InAsO4 [Cmcm] by PET-OMAD-S (machine-learned potential) -> bulk modulus B 78 GPa
Sn2P2Te5 [P-3m1], in the Ge2P2Te5 lattice by DFT-LDA (remark: without LO-TO splitting) -> highest Γ-point phonon frequency 271 cm^-1
TiZrWN3 [P-6], in the TiNbWN3 lattice by AM05 -> density of states within about 0.2 eV of the Fermi energy 0.498 states/eV per atom
Cs2FBr [R-3m] by SG4 -> formation energy from the elements -2.15 eV/atom